Simulation summary

formula	symmetry	system	method	remark	result	expt.
Ta₂V₂Cr₇WMo₄	I-42m	-	GGA-PBEsol	-	calculated band gap 0.00 eV	-
L12 MnPd₃	-	-	GGA-PBEsol	-	density of states within about 0.4 eV of the Fermi level 1.083 states/eV per atom; spin polarisation near the Fermi level 18.44 %; largest spin moment on one atom 3.926 μB	MnPd3 (tetragonal, I4/mmm): ordered moment = 4.1 μB (for Mn, 77 K)
Ti₂SiAs₃	P-4m2	V_As (q = 0) center (8-fold site), 48-atom cell	HSE	-	density of states within about 0.4 eV of the Fermi level 0.275 states/eV per atom	-
hexagonal WC	P-6m2	Pb substituting for W, 1 in 18	HSE	-	substitution energy 8.45 eV	-
SrLaTi₂O₆	Pmn2₁	La_Sr (q = 0) center, 40-atom cell	PBEsol+DMFT	-	largest lasting moment of a d shell in the paramagnet 0.258 μB; largest instantaneous moment of a d shell 1.299 μB	-
SbAsN₂O₂	P1	-	r²SCAN	-	density 4.098 g/cm³; mean distance to the nearest neighbour 1.778 Å; mean distance from Sb to its 4 nearest neighbours 1.942 Å; mean distance from As to its 4 nearest neighbours 1.751 Å	-
(110) La₂ScAg surface	P4mm	10.0 Å film	r²SCAN	-	work function 2.91 eV	-
Y₃NbRu₄	P4/mmm	Ru_Nb (q = 0) center, 32-atom cell, from the pure elements	r2SCAN+SOC	doubtful: it includes the strain energy of another functional's geometry	formation energy 2.66 eV	-